DFT results

* AcBi3S6 (P21/m): r2SCAN net spin moment 0.00 μB per atom
* Rb₂Ga₂Sb₂O₇ (P3̄m1, No. 164): HSE06 theoretical Eg (direct) 4.75 eV, theoretical band gap with SOC 4.55 eV
* RhPd₂ (I4/mmm, No. 139): r2SCAN volume 14.7 Å³ per atom
* (111) Y₂Ge₂O₇ surface (C2/m, No. 12): r2SCAN specific surface energy 1.22 J m-2
* Cd₃TeO₆ (P2₁/c, No. 14): HSE06 theoretical band gap 2.38 eV
* CsPrO₂ (P6₃/mmc, No. 194): HSE06 (remark: 4f levels left out) theoretical band gap 4.25 eV
* Zr₆CN (P3̄1c, No. 163), Mo at infinite dilution: r2SCAN solution energy of Mo 0.92 eV, enthalpy of solution of Mo at saturation 1.12 eV, change in supercell volume due to one Mo atom -8.0 Å3
* Lu2AgAl3 (R-3m): r2SCAN formation energy from the elements -0.47 eV/atom
* Fe5GaAl2 (I4/mmm): r2SCAN formation energy from the elements -0.16 eV/atom
* (100) Y₂Zn₅Si surface (Cmcm, No. 63): r2SCAN+rVV10 specific surface energy 1.68 J m-2
* KNa₂Sb (Fm3̄m, No. 225): r2SCAN+rVV10 volume 28.2 Å³ per atom
* PtGeSe (Pca2₁, No. 29), temperature: 300, carriers: electrons, doping: 19: AMSET in r2SCAN with spin-orbit coupling μn at 300 K from AMSET 866 cm2/V·s, AMSET thermopower at n = 10¹⁹ cm⁻³ and T = 300 K -182 μV/K
* Sb₄Te₂S (R3̄m, No. 166): r2SCAN+D4 volume 30.8 Å³ per atom
* TbNiGe₂ (Cmcm, No. 63): PBEsol incompressibility 113 GPa
* Sr3SnV12O32 (Cm): r2SCAN+U (remark: the magnetic order is undecided) net spin moment 0.08 μB per atom
* Au₂WO₄ (P1̄, No. 2): the study of doping limits (r2SCAN+rVV10, against HSE06's band edges) n-type pinning energy below the CBM 1.69 eV, p-type pinning energy relative to the VBM -1.49 eV
* Cd3In2Se6 (P3m1): r2SCAN+rVV10 volume 27.8 Å³ per atom
* (331) Sr₂Ir₂O₇ surface (Fd3̄m, No. 227): r2SCAN specific surface energy 1.12 J m-2
* TiSn(BO3)2 (R3): r2SCAN ρ 4.05 g/cc, atomization energy per atom 6.21 eV/atom
* CeAuGa₃ (I4mm, No. 107): r2SCAN+rVV10 formation energy from the elements -0.66 eV/atom
* SbS₂ (C2/m, No. 12), Hf dopant on a Sb site (Hf_Sb): the study of a defect (r2SCAN+rVV10, against HSE06's band edges) ΔEf of the defect at midgap under optimal growth conditions for its formation 1.69 eV
* NaNiIO₆ (P312, No. 149): r2SCAN+U+rVV10 ρ 4.73 g/cc, energy relative to competing phases 22 meV/atom
* (110) ZnGaAlO₄ surface (Imma, No. 74), another termination: r2SCAN (remark: may be polar) specific surface energy 2.04 J m-2
* Cu₂CoO₄ (Fd3̄m, No. 227): r2SCAN+U highest magnetic moment on any atom 2.28 μB, spontaneous magnetization 0.17 T, absolute DOS spin polarization at EF 12 %, ferromagnetic stabilization energy relative to the lowest competing magnetic order -107 meV per magnetic atom
* DyPtGa₂ (Cmcm, No. 63): r2SCAN ρ 11.34 g/cc, energy relative to competing phases -38 meV/atom, N(EF) 0.35 per eV per atom
* Sr2PdGe (Amm2): r2SCAN+rVV10 incompressibility 42 GPa
* Y₂GaSi (P2₁/m, No. 11): r2SCAN volume 22.8 Å³ per atom
* (010) TbFe₂GeN surface (Cmcm, No. 63): r2SCAN specific surface energy 1.65 J m-2
* CuAlSnS₄ (P4₁22, No. 91): HSE06 theoretical Eg (direct) 1.85 eV
* BaCaSn₂ (Pmmn, No. 59): r2SCAN volume 35.0 Å³ per atom
* double perovskite NaLa₂IrO₆: r2SCAN incompressibility 114 GPa
* (211) Ir₃Ge₄ surface (Pnma, No. 62): r2SCAN specific surface energy 1.36 J m-2